Ga vacancy decorated with 3 H near the a-Al2O3/a-InGaZnO4 heterointerface, 0.4 angstroms inside the InGaZnO4 (amorphous) from interface 1 | DFT (r2SCAN) (remark: one site in one model; includes a wider rearrangement of the stack; the same calculation in HSE06 missed its lab check) | transition level above valence band of amorphous InGaZnO4 (+4/0): 0.41 eV
indium zinc oxide (amorphous, 1 In per 2 Zn), Zn atom (bonded to 5 O at 2.01 to 2.33 Å), no defects, quench #1 | LAK on r2SCAN geometries (remark: such values missed their lab check; a learned potential made the glass) | quadrupole coupling C_Q of ⁶⁷Zn: -16.0 MHz
Al7BN8 [Cm], Zn on B's site, an ordered alloy | DD-RSH-CAM (remark: a lower state may be missing; this method missed its lab check) | transition level above valence band (+1/0): 0.40 eV | transition level below conduction band (+1/0): 5.52 eV | transition level above valence band (0/-1): 1.12 eV | transition level below conduction band (0/-1): 4.80 eV
gaseous SnCl3(OMe), name: trichloro(methoxo)tin | binary-encounter-Bethe (BEB) theory on Hartree-Fock orbitals with an ωB97M-V threshold (remark: not checked against measurements) | electron-impact ionization rate coefficient (Maxwellian electrons, kT = 2 eV): 2.2e-16 m³/s | electron-impact ionization rate coefficient (Maxwellian electrons, kT = 3 eV): 2.3e-15 m³/s | electron-impact ionization rate coefficient (Maxwellian electrons, kT = 5 eV): 1.8e-14 m³/s | electron-impact ionization rate coefficient (Maxwellian electrons, kT = 10 eV): 1e-13 m³/s
amorphous SiO2 with 4.1 OH per nm², reaction Ru(PhEt)(Et-chd) → Ru(PhEt)* + Et-chd (Ru(PhEt)(Et-chd) = (1-ethyl-1,4-cyclohexadiene)(ethylbenzene)ruthenium) at a full inhibitor layer of butylphosphonic acid (bound by BuPO3H2 + OH* → PC4H10O3* + H2O; 3.4 per nm²), less one molecule per cell,, 1.45 nm² cell | r2SCAN+rVV10 (remark: not checked against measurements; one patch of a glass that a learned potential made; the separated products may be too high; the slab has a lower form) | reaction energy (from the separated reactants to the separated products): 2.34 eV
tantalum monocarbide [Fm-3m], random distribution of W on the Ta sublattice, 12.0 defects per 100 lattice sites, i.e. 24% of the Ta sublattice | DFT (PBEsol) | typical distance from W to the nearest W: 2.96 Å | typical distance from W to the nearest Ta: 3.02 Å | typical distance from W to the nearest C: 2.14 Å | typical distance from Ta to the nearest Ta: 3.10 Å | typical distance from Ta to the nearest C: 2.19 Å | typical distance from C to the nearest C: 3.09 Å
cubic boron arsenide, substitutional Sn impurity at the B site, best-case growth conditions for incorporation, μ_Sn = -0.16 eV and μ_B = -0.24 eV with the elemental standard states as zero | r2SCAN with HSE06 band edges (remark: not converged with the cell's size; not checked against measurements) | formation energy with Fermi level at valence band top (charge +1): 2.77 eV | formation energy with Fermi level in mid gap: 3.69 eV
amorphous phase of In-Ga-Zn-O with 2:1:1 cation stoichiometry, 99 O atoms, no defects, quench #4 | DFT (r2SCAN) (remark: not checked against measurements; a learned potential made the glass) | mean initial-state O 1s binding-energy shift (of the 4 bonded to 1 In, 1 Ga and 1 Zn, relative to the mean of all): -0.28 eV | mean initial-state O 1s binding-energy shift (of the 5 bonded to 1 In, 1 Ga and 2 Zn, relative to the mean of all): 0.22 eV
Si(100)-(2×1), with one Cl on each dimer atom, etch step (*Si)2(*SiCl)SiCl + HCl(g) → (*Si)(*SiCl)SiCl2 + *SiH (HCl breaking the Si-Si back bond; biaxially strained by -2%), 1.14 nm² cell | RPBE//r2SCAN+rVV10 (remark: r2SCAN+rVV10 missed its lab check on barriers; a higher saddle may lie on the way; a lower path may exist) | activation barrier (from the adsorbed state): 2.40 eV | transition-state energy (relative to the separated reactants): 2.47 eV | reverse barrier: 1.34 eV | overall barrier (largest rise from any state to a later one): 2.47 eV
gas-phase dissociative electron attachment e⁻ + InMe2(OMe) → InMe(OMe)⁻ + CH3 | PBE0-D3(BJ)//ωB97X-D3(BJ) (remark: not checked against measurements) | thermochemical threshold energy at 0 K: 0.89 eV
AlH2(dmap) adsorbed on Al-terminated θ-CuAl2(001), dmap: 1-dimethylamino-2-propoxide | rev-vdW-DF2 (remark: this method missed its lab check) | adsorption energy (negative if bound): -2.26 eV | formation energy (against Al(s), CH4(g), H2O(g), NH3(g) and H2(g)): 1.47 eV
hydroxyl-terminated monoclinic HfO2(-111) with 2.3 terminal and 2.3 bridged OH per nm², band of the O-H stretch of OH bonded to Hf (3 modes per cell) at the reacting site before the step O-H* + HfI4 → O-HfI3* + HI, 1.3 nm² surface cell | r2SCAN+rVV10 (remark: not checked against measurements) | infrared intensity (per cell, field normal to the surface): 37 km/mol
purple gold [Fm-3m], decohesion between adjacent (100) planes, fluorite-type structure, with a stepped cut in a cell of 4.25 × 8.49 Å | r2SCAN+rVV10 on r2SCAN geometries (remark: not checked against measurements) | relaxed work of separation (both faces together, for the lowest structure found in r2SCAN): 3.51 J/m²
amorphous-phase Ga2O3, O atom (bonded to 3 Ga; 3.11 Å from the defect) at an O vacancy (charge 0; the missing O was bonded to 3 Ga; nearest metals Ga at 1.1 Å, Ga at 1.7 Å, Ga at 2.6 Å, Ga at 3.1 Å and Ga at 3.5 Å) | HSE06 on r2SCAN geometries (remark: such values missed their lab check; a learned potential made the glass; the sign means little, as η is near 1) | quadrupole coupling C_Q of ¹⁷O: 6.15 MHz
reaction SiH(NH2)2(g) → Si(NH2)2(g) + H(g) | ωB97M-V//ωB97X-D3(BJ) (remark: not checked against measurements) | bond dissociation energy at 0 K: 1.56 eV
isolated Ag⁰–W⁰ atom pair, lowest-energy spin-unrestricted solution found | scalar-relativistic r2SCAN (remark: spin-contaminated, so the true ground state's may differ) | net number of unpaired spins (0.4 Å apart): 1 | net number of unpaired spins (0.7 Å apart): 3
gas-phase dissociative electron attachment e⁻ + MoMeCl → MoMe + Cl⁻ | ωB97M-V//ωB97X-D3(BJ) (remark: not checked against measurements) | thermochemical threshold energy at 0 K: 0.51 eV
amorphous phase of In-Ga-Zn-O with 5:1:6 cation stoichiometry, 30 In atoms, no defects, quench #1 | DFT (r2SCAN) (remark: such values missed their lab check, which had only other elements; a learned potential made the glass) | mean size of the quadrupole coupling C_Q of ¹¹⁵In (over all): 203 MHz | mean size of the quadrupole coupling C_Q of ¹¹⁵In (over the 13 bonded to 5 O): 228 MHz | mean size of the quadrupole coupling C_Q of ¹¹⁵In (over the 15 bonded to 6 O): 172 MHz
wurtzite-structure GaN with 41.7% of its cation sites occupied by Sc, (0001) layer biaxially strained by -3%, one Ga28Sc20N48 quasirandom cell, no configurational averaging | DFT (PBEsol) (remark: not checked against measurements) | lattice constant a: 3.232 Å | lattice constant c: 5.360 Å
Ru (0001), bare, reaction RuCp2 → C10H9Ru* + H* (by C-H scission; RuCp2 = bis(cyclopentadienyl)ruthenium), in-plane cell area 1.01 nm², pressure of the gas 10 Pa | transition-state theory on optB88-vdW//r2SCAN+rVV10 (remark: r2SCAN+rVV10 missed its lab check on sticking probabilities; a higher saddle may lie on the way; crowded by its periodic images; the adsorbed molecule has a nearly broken bond) | Arrhenius activation energy of the reaction from the adsorbed state (250 °C): 0.53 eV | log10 of the rate constant of the reaction from the adsorbed state in s⁻¹ (250 °C): 7.4
gas-phase reaction TiH(OMe)3 → Ti(OMe)2 + MeOH | ωB97M(2)//PBE0-D3(BJ) (remark: not checked against measurements; the saddle lies below the separated products; the program warned about an electronic state; the products need a change of spin) | activation enthalpy at 298 K (one step): 238.7 kJ/mol
Ge4Se3S [P-1], C interstitial defect, ordered alloy | hybrid DFT (HSE06) (remark: a lower state may be missing; this method missed its lab check) | transition level above valence band (0/-2): 0.53 eV | transition level below conduction band (0/-2): 0.94 eV
HF adsorbed at the Ru/Si-terminated (110) face of CsCl-type RuSi | optB88-vdW//rev-vdW-DF2 (remark: the same calculation in rev-vdW-DF2 missed its lab check on binding energies) | harmonic free energy of adsorption at 10 Pa (200 °C): 0.68 eV | harmonic free energy of adsorption at 10 Pa (300 °C): 0.85 eV | harmonic free energy of adsorption at 10 Pa (400 °C): 1.03 eV
vapor-phase conversion of Zn(C2H5)2 and OH into Zn(CH3CH)(C2H5) and H2O by an abstraction mechanism | transition-state theory with Eckart tunneling on ωB97M-V//ωB97X-D3(BJ) (remark: in ωB97M-V at 300 °C it's limited by collisions, so only an upper bound; overstated, as the saddle lies below the reactants) | log10 of the rate constant in cm³ molecule⁻¹ s⁻¹ (100 °C, high-pressure limit): -9.2 | log10 of the rate constant in cm³ molecule⁻¹ s⁻¹ (200 °C, high-pressure limit): -9.2 | log10 of the rate constant in cm³ molecule⁻¹ s⁻¹ (300 °C, high-pressure limit): -9.2 | log10 of the rate constant in cm³ molecule⁻¹ s⁻¹ (400 °C, high-pressure limit): -9.3